1. W3Mo3Ni2 (#99), +3% [001]/[110] shear strain: r²SCAN mean nearest-neighbour (NN) spacing 2.690 Å, shortest Ni nearest-neighbour distance 2.687 Å, longest Ni–neighbour distance in the first coordination sphere 2.776 Å
2. Pd5Cu3 (#123), +1.5% [100]/[001] shear strain: r²SCAN mean nearest-neighbour (NN) spacing 2.601 Å, shortest Pd nearest-neighbour distance 2.600 Å, longest Pd–neighbour distance in the first coordination sphere 2.812 Å
3. TiBi2ScO6 (R3), on the lattice of TiBi2FeO6: GGA-PBEsol mean nearest-neighbour (NN) spacing 2.053 Å, ⟨dNN⟩ (Sc site, 6-fold coordination) 2.078 Å
4. CaSbAsO6 (#162), in the SrSbAsO6 lattice: r²SCAN mean nearest-neighbour (NN) spacing 1.996 Å, ⟨dNN⟩ (Ca site, 6-fold coordination) 2.509 Å
5. 3R-CuInO2, -1.5% strain along the [1-100] axis, no transverse cell relaxation: GGA-PBEsol mean nearest-neighbour (NN) spacing 1.907 Å, shortest O nearest-neighbour distance 1.820 Å, longest O–neighbour distance in the first coordination sphere 1.820 Å
6. MgCd3Zn2S6 (#156), biaxially strained by -3% in the (11-20) plane, cell otherwise fixed: HSE06 mean nearest-neighbour (NN) spacing 2.392 Å, shortest Cd nearest-neighbour distance 2.468 Å, longest Cd–neighbour distance in the first coordination sphere 2.492 Å
7. Sr2Au2AsSb (#156), in the Ca2Au2AsSb lattice: GGA-PBEsol mean nearest-neighbour (NN) spacing 2.794 Å, ⟨dNN⟩ (Sr site, 14-fold coordination) 3.330 Å
8. Pb3Cd2Se5 (R-3m), +2% uniaxial strain along [11-20], other dimensions held: HSE06 mean nearest-neighbour (NN) spacing 2.959 Å, shortest Se nearest-neighbour distance 2.855 Å, longest Se–neighbour distance in the first coordination sphere 3.082 Å
9. Sc2CuC2 (#12), -3% strain along the [001] axis, no transverse cell relaxation: r²SCAN mean nearest-neighbour (NN) spacing 2.021 Å, shortest Sc nearest-neighbour distance 2.178 Å, longest Sc–neighbour distance in the first coordination sphere 2.396 Å
10. WCu3 (Pmmn), on the lattice of TiCu3: GGA-PBEsol mean nearest-neighbour (NN) spacing 2.512 Å, ⟨dNN⟩ (W site, 12-fold coordination) 2.610 Å
11. Hg4SnSe5 (#166), in the Pb4SnSe5 lattice: r²SCAN mean nearest-neighbour (NN) spacing 2.883 Å, ⟨dNN⟩ (Hg site, 6-fold coordination) 3.131 Å
12. CdPb3S3Se (R3m), on the lattice of MgPb3S3Se: r²SCAN mean nearest-neighbour (NN) spacing 2.894 Å, ⟨dNN⟩ (Cd site, 6-fold coordination) 2.774 Å
13. NbV5 (#164), +2% strain along the [0001] axis, no transverse cell relaxation: r²SCAN mean nearest-neighbour (NN) spacing 2.594 Å, shortest Nb nearest-neighbour distance 2.660 Å, longest Nb–neighbour distance in the first coordination sphere 2.686 Å
14. Na5BiO5 (#12), in the Ag5BiO5 lattice: r²SCAN mean nearest-neighbour (NN) spacing 2.188 Å, avg. 1NN shell distance (Na site) 2.327 Å
15. HfV2SnS8 (#10), in the TiV2SnS8 lattice: rVV10 mean nearest-neighbour (NN) spacing 2.433 Å, ⟨dNN⟩ (Hf site, 6-fold coordination) 2.538 Å
16. FePd4Zn (P4/mmm), +3.6% shear strain between [110] and [001]: GGA-PBEsol (remark: not the ground state) mean nearest-neighbour (NN) spacing 2.545 Å, shortest Fe nearest-neighbour distance 2.539 Å, longest Fe–neighbour distance in the first coordination sphere 2.798 Å
17. Zn6N (#162), in the Cr6N lattice: GGA-PBEsol mean nearest-neighbour (NN) spacing 1.946 Å, avg. 1NN shell distance (Zn site) 1.946 Å
18. SnZnSSe (#156), biaxially strained by +3% in the (0001) plane, cell otherwise fixed: r2SCAN+rVV10 mean nearest-neighbour (NN) spacing 2.520 Å, shortest Se nearest-neighbour distance 2.731 Å, longest Se–neighbour distance in the first coordination sphere 2.733 Å
19. LaY5As6 (C2/m), +2% biaxial strain in the (010) plane, other dimensions held: r²SCAN mean nearest-neighbour (NN) spacing 2.946 Å, shortest As nearest-neighbour distance 2.922 Å, longest As–neighbour distance in the first coordination sphere 3.063 Å
20. CaRuCuSi2 (#119), biaxially strained by -1.5% in the (001) plane, cell otherwise fixed: r²SCAN mean nearest-neighbour (NN) spacing 2.503 Å, shortest Ru nearest-neighbour distance 2.365 Å, longest Ru–neighbour distance in the first coordination sphere 2.365 Å
21. Cd2Hg2STe3 (#156), biaxially strained by +1% in the (0001) plane, cell otherwise fixed: r²SCAN mean nearest-neighbour (NN) spacing 2.748 Å, shortest Hg nearest-neighbour distance 2.721 Å, longest Hg–neighbour distance in the first coordination sphere 2.862 Å
22. CoRh2Se4 (C2/m), +1.8% shear strain between [001] and [010]: GGA-PBEsol mean nearest-neighbour (NN) spacing 2.422 Å, shortest Rh nearest-neighbour distance 2.426 Å, longest Rh–neighbour distance in the first coordination sphere 2.741 Å
23. BaCu2S2 (I4/mmm), +1.8% shear strain between [001] and [100]: GGA-PBEsol mean nearest-neighbour (NN) spacing 2.524 Å, shortest Cu nearest-neighbour distance 2.357 Å, longest Cu–neighbour distance in the first coordination sphere 2.371 Å
24. Cd3HgS4 (#38), biaxially strained by +1.5% in the (010) plane, cell otherwise fixed: HSE06 mean nearest-neighbour (NN) spacing 2.550 Å, shortest Hg nearest-neighbour distance 2.551 Å, longest Hg–neighbour distance in the first coordination sphere 2.646 Å
25. Ba2Pt2Pd2P3 (I-4m2), on the lattice of Ca2Pt2Pd2P3: r²SCAN mean nearest-neighbour (NN) spacing 2.525 Å, ⟨dNN⟩ (Ba site, 15-fold coordination) 3.163 Å
26. Ag9Cu (#12), +2% strain along the [001] axis, no transverse cell relaxation: r²SCAN mean nearest-neighbour (NN) spacing 2.821 Å, shortest Ag nearest-neighbour distance 2.777 Å, longest Ag–neighbour distance in the first coordination sphere 3.097 Å
27. Ta3VMn4Co8 (#221), biaxially strained by +1.5% in the (111) plane, cell otherwise fixed: GGA-PBEsol mean nearest-neighbour (NN) spacing 2.510 Å, shortest Co nearest-neighbour distance 2.475 Å, longest Co–neighbour distance in the first coordination sphere 3.004 Å
28. Y2AuPd3 (#99), +1.5% strain along the [100] axis, no transverse cell relaxation: r²SCAN mean nearest-neighbour (NN) spacing 2.951 Å, shortest Au nearest-neighbour distance 2.976 Å, longest Au–neighbour distance in the first coordination sphere 3.019 Å
29. CuCrO4 (#63): r²SCAN mean nearest-neighbour (NN) spacing 1.710 Å, shortest O nearest-neighbour distance 1.642 Å, longest O–neighbour distance in the first coordination sphere 1.698 Å
30. In2AlBAs4 (#38), in the In2AlBP4 lattice: r²SCAN mean nearest-neighbour (NN) spacing 2.249 Å, avg. 1NN shell distance (As site) 2.266 Å
31. IrSi4O10 (P4/ncc), on the lattice of CoSi4O10: HSE06+D3 mean nearest-neighbour (NN) spacing 1.622 Å, ⟨dNN⟩ (Ir site, 4-fold coordination) 1.876 Å
32. Rb5AgO2Te (#123), in the Cs5AgO2Te lattice: r²SCAN mean nearest-neighbour (NN) spacing 2.782 Å, ⟨dNN⟩ (Rb site, 2-fold coordination) 2.993 Å